1. process Br2 + Cd(OH)(SH)(H2O)2 → SHBr + CdBr(OH)(H2O)2 in the aqueous phase, in pure water, 1 M undissociated molecules, continuum solvation only: LC-ωPBE-D3(BJ)/SMD//B3LYP-D4 (remark: checked against only a few measurements) Gibbs free energy of reaction at 25 °C -95.5 kJ/mol
2. α-cristobalite SiO2(101) with 4.9 Cl per nm², C atom (in CH3; bonded to 3 H, and to Si of the surface) of reacted GaMe3 (split into C2H6ClGa (with Cl from the slab, with no bond to the surface) and CH3 (on Si)), coverage 0.61 per nm²: PBEsol ΔSCF on r2SCAN+rVV10 geometries (remark: its lab check passed, but had no case like this; other products may be lower) E_B(C 1s) (adsorbate-free surface E_vac = 0, calibrated to one experimental line) 289.63 eV
3. Ge(110) surface with each topmost Ge atom bonded to one H atom, etch step (*Ge)(*GeH)2Ge(OH) + H2O(g) → (*Ge)(*GeH)Ge(OH)2 + *GeH2 (H2O breaking the Ge-Ge chain bond), computational cell spanning 1.36 nm² in the surface plane: r2SCAN+rVV10 equilibrium length of the product's new Ge-O bond 1.80 angstrom, equilibrium length of the product's new Ge-H bond 1.53 angstrom
4. dmap adsorbed on Al/Cu-terminated η2-CuAl(001) (axes b < c < a), dmap: 1-dimethylamino-2-propoxide: RPBE//rev-vdW-DF2 (remark: the same calculation in rev-vdW-DF2 missed its lab check) ΔE_f [CH4(g)/H2O(g)/NH3(g)/H2(g) reference] 4.57 eV
5. the aqueous cleavage of the Si-O bond of SiF3-OSi(OH)3 (a cluster model of SiO2) by water, 6 further explicit waters, in pure water, associative path: ωB97M-V/C-PCM//B3LYP-D4 (remark: this method missed its lab check) G(product complex) − G(separated reactants) at 25 °C 12.5 kJ/mol
6. hydroxylated (-111) surface of monoclinic HfO2 (2.3 terminal OH/nm², 2.3 bridging OH/nm², 2.3 H2O/nm²), Zr atom (in C8H26N4Zr; bonded to 4 N, and to O of the surface) of reacted Zr(NMe2)4 (turned into C8H26N4Zr (with H2 from the slab, on O)), 0.76 nm⁻² coverage: r2SCAN ΔSCF on r2SCAN+rVV10 geometries (remark: its lab check passed, but had no case like this; its calibration, in a metal, may not carry over; other products may be lower; less sure for a transition metal in a compound) E_B(Zr 3d5/2) (adsorbate-free surface E_vac = 0, calibrated to one experimental line) 186.41 eV
7. a Ge dangling bond (backed by two Ge and one O) near the interface of SiO2 on Ge(001), 0.6 Å into the Ge from interface 1, total charge 0, reaction: Ge• + HCl → Ge-Cl + H: r2SCAN+rVV10 (remark: one path at one site in one model; the released atom ends up bonded, not free; an end point may not be fully relaxed; may include a change elsewhere in the stack; the path dips below its start; not checked against measurements) relative energy of the initial state (zero: separated neutral dangling bond and HCl gas molecule) 0.14 eV
8. zinc-blende GaP, substitutional Ta on the Ga site (Ta(Ga)), global-minimum configuration found for each charge state: r2SCAN (remark: not checked against measurements) relaxation volume in charge state 0 7.1 Å³, dE_f/dε for biaxial strain in the (001) plane, tension positive, q = 0 -45 meV/%, ∂E_form/∂ε for [110] uniaxial loading with free lateral relaxation, tensile strain positive, charge 0 -22 meV/%
9. beta-Ga2O3 (C2/m), Cl on O's site, threefold (two octahedral Ga neighbors) O site, charge +1: r2SCAN + T-matrix (remark: not checked against measurements; the defect's scattering is probably a little low; a charged defect's resonance can depend on the cell's size) lowest resonant phonon-scattering frequency, sharp or broad, from the scattering phase shifts 3.1 THz
10. H3PO4-assisted hydrolysis of the Si-O bond of Si(CH2SiH3)(OH)2-OSiH3 in water (cluster model of a low-k film or silane monolayer), 3 additional explicit water molecules, 1 M etchant, associative mechanism: LC-ωPBE-D3(BJ)/SMD//B3LYP-D4 (remark: this method missed its lab check; in ωB97M-V/SMD it lies below a neighboring minimum, so is no barrier from that side) free energy of TS1 with respect to the isolated reactants at 25 °C (Si–O formation with 3 H transfers) 92.8 kJ/mol, Gibbs free energy of TS2 (Si–O bond cleavage with H transfer) relative to the separated reactants at 25 °C 83.7 kJ/mol
11. a-Ti72B18N10, quenched from the melt: PBEsol (remark: a learned potential made the glass) N–N distance of closest approach 2.66 angstrom, d_min(N–B) 2.73 angstrom, d_min(N–Ti) 1.94 angstrom, B–B distance of closest approach 1.68 angstrom, d_min(B–Ti) 2.12 angstrom, Ti–Ti distance of closest approach 2.39 angstrom
12. (10-10) face of AlN whose topmost Al atoms each carry one NH2 and whose topmost N atoms each carry one H, gain peak (mostly the scissor of NH2 bonded to Al; the lower in wavenumber of 2 such) in the infrared difference spectrum (after less before, reacting groups only, field normal to the surface, 20 cm-1 line width) of the step N-H* + N-Hf(NH2)3* → (N)2Hf(NH2)2* + NH3 (earlier: HfCl4 binds at N-H and loses Cl as HCl, then NH3 replaces the grafted group's Cl with NH2, releasing HCl (three times)), cell covering 0.9 square nanometres: r2SCAN+rVV10 (remark: the product may have lower forms) ω_harm 1507 cm^-1
13. cubic CeO2, substitutional Er on the Ce site (Er(Ce)): HSE06 (remark: not checked against measurements) highest stable charge q 3 e, lowest stable defect charge state -1 e
14. additional Cl atom in a-W64B20N16, in one cell, at the most stable site, with nearby atoms W 2.43, W 2.43, W 2.44, W 2.54, N 2.72, N 2.76, W 2.84 Å away, without zero-point energy: r2SCAN (remark: not checked against measurements; a most stable site has a host atom moved to another place, and a lower one may have been missed; a learned potential made the glass) solution energy E_sol at the lowest-energy site (per atom, referenced to Cl2 gas) 1.24 eV
15. amorphous In-Ga-Zn-O (In:Ga:Zn = 1:3:6), 11 O atoms (those within 4 Å of the defect) at an O vacancy (charge +2; the missing O was bonded to 2 Ga and 1 Zn; nearest metals Ga at 1.8 Å, Zn at 1.9 Å, Ga at 2.7 Å, In at 3.1 Å and Zn at 3.1 Å): r2SCAN (remark: not checked against measurements; a learned potential made the glass; without the cell's charged background, about 0.2 eV higher per unit of positive charge) average initial-state O 1s BE shift vs. the same atoms in the defect-free cell -0.07 eV
16. Si3N4 on the polar faces of GaN, N atom (bonded to 4 Ga at 1.88 to 2.03 Å; 2.9 Å from the defect's centre; 3.2 Å into the GaN from the interface at the N face (000-1) of GaN) at interstitial H (charge +1; 5.2 Å into the GaN from the interface at the N face (000-1) of GaN) in a stack: HSE06 (remark: one small model of the interface) N IAO charge (ground state) -0.85 e
17. β-phase Si3N4 (0001) surface with areal densities of 6.0 NH2/nm² and 6.0 NH/nm², band of the bend of NH bonded to two Si (mixed with the antisymmetric Si-N stretch of NH bonded to two Si; the 2nd highest in wavenumber of 3 such; one mode per cell) at the reacting site after the step N-HfCl3* + NH3 → N-HfCl2(NH2)* + HCl (earlier: HfCl4 binds at N-H and loses Cl as HCl), cell covering 1.5 square nanometres: PBEsol (remark: not checked against measurements; the product may have lower forms; rough, from few k-points) total in-plane IR intensity per cell (both components added) 280 km/mol
18. bare RuAl(110), ordered monolayer of the sulfonic acid C18H38O3S (R-SO3H → RSO3* + ½ H2, R = octadecyl), 3.99 molecules per nm², 1 per cell: optB88-vdW on rev-vdW-DF2 geometries (remark: not checked against measurements; r2SCAN+rVV10's magnetism here may be an artefact) average reaction energy per adsorbate (uncoated surface and gas as reference, negative = favourable) -3.82 eV
19. H/Si(111), reaction Si(SiH3)4(g) + H* → Si(SiH3)3* + SiH4(g) (exchange with a surface group; the two bonds swap partners) at a surface Si atom, cell cross-section 1.15 nm² parallel to the surface: HSE06-D3(BJ)//r2SCAN+rVV10 with a CCSD(T) cluster correction (remark: not checked against measurements) adsorption energy before reaction (negative if bound) -0.49 eV, energy of the separated products relative to the separated reactants -0.66 eV, energy of the adsorbed products relative to the separated reactants, before desorption -0.81 eV, energy cost of desorbing the gaseous product from the surface 0.15 eV
20. bare In0.5Ga0.5As(110), surface Ga atom (bonded to 3 As, and to O of the adsorbate; 0.6 Å below the adsorbate-free surface's top heavy atom) beside intact adsorbed iPrOH, coverage 0.69 per nm²: PBEsol ΔSCF on r2SCAN+rVV10 geometries (remark: its lab check passed, but had no case like this; the alloy is an ordered stand-in; its calibration, in a metal, may not carry over) E_B(Ga 2p3/2) (adsorbate-free surface E_vac = 0, calibrated to one experimental line) 1121.72 eV
21. amorphous In-Ga-Zn-O (In:Ga:Zn = 1:3:2), O atom (bonded to 1 In and 2 Ga; 2.62 Å from the defect) at interstitial H (charge -1; as H on metal; nearest metals In at 1.8 Å, In at 2.3 Å, Ga at 2.4 Å, Ga at 2.7 Å and Ga at 3.1 Å): r2SCAN (remark: not checked against measurements; a learned potential made the glass; usually not the lowest form at this charge; includes a lasting rearrangement of the glass; without the cell's charged background, about 0.2 eV higher per unit of positive charge; with the core hole its sign may differ) ΔE_B(O 1s, initial state) with respect to the pristine-film O average 0.03 eV, initial-state chemical shift of the O 1s XPS binding energy from the same atom's defect-free value 0.03 eV
22. reaction RhCp(CO)2* + O* → RhCp(CO)* + CO2* on Rh(211) precovered with 7.9 O per nm², 1.78 nm² of surface per periodic cell: harmonic transition-state theory on r2SCAN+rVV10//rev-vdW-DF2 (remark: the same calculation in rev-vdW-DF2 missed its lab check on clean surfaces' barriers; the layer rearranges into a higher form than its reference, and a lower one may exist; an adsorbate's ring lies on the surface, and has nearly left its metal; the barrier may be too low, as DFT didn't follow the whole path; the slab's lower magnetic state isn't used; may be too fast, as any rise to the separated fragments isn't counted) log10 k_fwd (s⁻¹ per site, unit coverages) at 200 °C -6.7, log10 k_fwd (s⁻¹ per site, unit coverages) at 300 °C -3.2, log10 k_fwd (s⁻¹ per site, unit coverages) at 400 °C -0.7
23. HfSiO4 (I41/amd), vanadium (V, which isn't a vacancy) on Hf's site, charge 0, spin 1/2, about D2d symmetry, nucleus: Si with 4 O at 1.63 Å, 2.94 Å from the atom with the most spin, mean of 2 alike: DD-PBE0 on HSE06 geometries spin density integrated over the atom's Voronoi cell 0.000 electrons
24. N1 Ta2 (P-31m, trigonal), Be dissolved, rich limits from the elemental reference phases or the onset of spontaneous vacancy formation, neglecting secondary compound phases: optB86b-vdW on r2SCAN geometries (remark: the same calculation in r2SCAN missed its lab check) equilibrium activation energy for diffusion by the Ta vacancy mechanism, relative to its most stable site (Ta-rich limit) 6.81 eV, equilibrium activation energy Q for diffusion via Ta vacancies in the N-rich limit, measured from its lowest-energy site 3.92 eV